DFT results

formula  symmetry  system  method  lowest optical phonon at the zone centre (negative if imaginary) [cm⁻¹]
monoclinic NaLiAu2F8  C2/m  (001)-plane biaxial strain: +3.6%, cell clamped out of plane  PBEsol  -99.63
rhombohedral HfNb4  R-3m  in the unit cell of TiNb4  HSE06  105.3
trigonal Ga3Al2BAs6  P3m1  biaxially strained by -0.8% in the (0001) plane  r²SCAN  43.32
tetragonal MgIr2Ga  P4/mmm  biaxially strained by -0.75% in the (100) plane  r²SCAN  90.50
hexagonal AlCu  P6/mmm  [1-100] axis strained uniaxially by +2.4%  PBEsol  75.94
hexagonal Rh  P6_3/mmc  -  HSE06  95.25
Cu2ZnGeS3Te  Cm  +4.5% shear strain between [001] and [010]  SevenNet-l3i5+D3(BJ) (machine-learned potential)  59.98
monoclinic NbTi3Si4  Pm  -  SevenNet-l3i5 (machine-learned potential)  146.0